DFT results

crystal; space group; case; theory; remark; result
monoclinic hafnia; -; zirconium at the hafnium position (Zr_Hf), minimum-energy configuration at every charge state; DD-r2SCAN; "the supercell may bias an open shell's anisotropy; not checked against measurements"; "dΔE_f/dε for (001) in-plane biaxial strain (positive in tension), q = -1, εF = 0 at the VBM -70 meV/%; ∂E_form/∂ε for [100] uniaxial loading with free lateral relaxation, tensile strain positive, charge -1, Fermi energy at the VBM -81 meV/%"
HZO (HfZrO4); Pc; nitrogen at the oxygen position (N_O), ordered alloy, ground-state structure in each charge state; r2SCAN; "the supercell may bias an open shell's anisotropy; not checked against measurements"; "dΔE_f/dε for (001) in-plane biaxial strain (positive in tension), q = +2, εF = 0 at the VBM -90 meV/%; ∂E_form/∂ε for [100] uniaxial loading with free lateral relaxation, tensile strain positive, charge +2, Fermi energy at the VBM -22 meV/%"
IGZO (InGaZnO4); P2/m; fluorine interstitial defect (F_i), cations ordered, energetically most favourable configuration at each charge; r2SCAN; "the same atoms are lower as another defect; the supercell may bias an open shell's anisotropy; not checked against measurements"; "dΔE_f/dε for (001) in-plane biaxial strain (positive in tension), q = +1, εF = 0 at the VBM -160 meV/%; ∂E_form/∂ε for [100] uniaxial loading with free lateral relaxation, tensile strain positive, charge +1, Fermi energy at the VBM -39 meV/%"
monoclinic gallium(III) oxide; -; vacancy–fluorine defect pair (V_Ga–F_O), minimum-energy configuration at every charge state; DD-r2SCAN; "the supercell may bias an open shell's anisotropy; not checked against measurements"; "dE_f/dε for biaxial strain in the (001) plane, tension positive, q = 0 87 meV/%; strain derivative of the defect formation energy under uniaxial tension along [100], charge state 0 -30 meV/%"